Computed values

Formula & Space group & Case & Functional & Result \\
\hline
PbPt$_2$Ti$_2$Si & R3m & - & PBEsol & min. optical phonon freq. at Γ (imag. as negative) 77.06 1/cm \\
Ga3Al2P5 & Imm2 & - & r2SCAN & min. optical phonon freq. at Γ (imag. as negative) 89.48 1/cm; Tr(κ$_L$)/3 at 300 K 42.43 W m-1 K-1; isotopically pure lattice thermal conductivity κ$_{pure}$ at 300 K, averaged over x, y and z 43.55 W m-1 K-1 \\
Cd$_2$CaSb$_2$ & P$\bar{3}$m1 & - & PBEsol & min. optical phonon freq. at Γ (imag. as negative) 45.66 1/cm \\
CuAu2AsS4 & I-42m & - & MACE-MPA-0 (machine-learned potential) & min. optical phonon freq. at Γ (imag. as negative) -25.51 1/cm \\
Mo$_3$Ta$_2$HfC$_6$ & P4/mmm & - & PBEsol & min. optical phonon freq. at Γ (imag. as negative) 83.28 1/cm \\
Zn$_3$Hg$_2$S$_2$Te$_3$ & R3m & -0.5% biaxial strain in the (10-10) plane & Stillinger-Weber (force field) & min. optical phonon freq. at Γ (imag. as negative) 29.53 1/cm \\
CaSrF2 & R-3m & - & r2SCAN & min. optical phonon freq. at Γ (imag. as negative) 93.09 1/cm \\
RbK4CuO2Te & P4/mmm & - & MACE-MPA-0 (machine-learned potential) & min. optical phonon freq. at Γ (imag. as negative) 53.81 1/cm \\
Zn$_2$Cd$_2$MgS$_5$ & Imm2 & - & HSEsol & min. optical phonon freq. at Γ (imag. as negative) 46.08 1/cm \\
AlIn$_2$ScN$_4$ & Cmmm & at 4.5 GPa & PBEsol & min. optical phonon freq. at Γ (imag. as negative) 120.6 1/cm \\
IrGe & R$\bar{3}$m & - & PET-OMAD-S (machine-learned potential) & min. optical phonon freq. at Γ (imag. as negative) 88.62 1/cm \\
Al$_2$YSc$_2$N$_5$ & R3m & +1.5% biaxial strain in the (0001) plane & r2SCAN & min. optical phonon freq. at Γ (imag. as negative) 111.3 1/cm \\